Simulation summary

formula & symmetry & system & theory & remark & result \\
\hline
cubic intermetallic OsAl & No. 221 & vacancy-assisted Ru migration, on the Os sublattice, in a pair with one Os vacancy & r2SCAN & - & Bader charge on Ru at the saddle point -1.85 e; transition-state ruthenium magnetic moment 0 μ_B; relaxation volume ΔV$_{rel}$ at the transition state 1.6 Å^3; shortest Ru-Al interatomic distance at the saddle point 2.58 Å; shortest Ru-Os interatomic distance at the saddle point 2.91 Å \\
(2×2)-O/Ru(0001) (0.25 ML, hcp hollow) & - & surface Ru atom (bonded to 9 Ru, and to Si of the adsorbate; 1.2 Å below the adsorbate-free surface's top heavy atom) beside intact adsorbed SiH2, coverage 0.99 × 10¹⁴ cm⁻² & r2SCAN on r2SCAN+rVV10 geometries & a bond of the surface opens & Bader charge on Ru in the ground state -0.29 e; Bader charge of Ru with the core hole (hole charge included) -0.56 e \\
Cl–Si(111) (one Si–Cl bond per top-layer atom) & - & Ru atom (in O2Ru; bonded to 2 O, and to Cl of the surface) of reacted RuO4 (split into ClO2Ru (with Cl from the slab, on Si) and 2 × O (on Si)), coverage 0.87 × 10¹⁴ cm⁻² & r2SCAN on r2SCAN+rVV10 geometries & other products may be lower & Bader charge on Ru in the ground state 1.38 e \\
amorphous Al2O3 between Ru(0001) electrodes & - & Ru atom (bonded to 1 O at 2.14 Å and 9 Ru at 2.58 to 2.81 Å; in the electrode's outer plane) in a stack & r2SCAN & one small model of the interface; the stack has a lower, rebuilt form & Bader charge on Ru in the ground state 0.15 e \\
an extra Ru atom in amorphous GeSe & - & charge 0, mean over cells & r2SCAN & a learned potential made the glass; a saddle is unconfirmed & Bader charge of Ru at the transition state of migration -0.11 e; total magnetic moment at the transition state of migration 0.0 μ_B; d$_{min}$(Ru–X), X = any atom, migration saddle point 2.29 Å; E$_{strain}$(TS) of the amorphous host, migration 2.77 eV \\
Ta4N5 & I4/m & Ru migration by the interstitial mechanism & r2SCAN & - & Q$_{Bader}$(Ru), lowest-energy state 0.87 e; local magnetic moment on Ru in the most stable configuration 0 μ_B; defect relaxation volume in the ground state 5.6 Å^3; shortest Ru–N interatomic distance in the most stable configuration 2.18 Å \\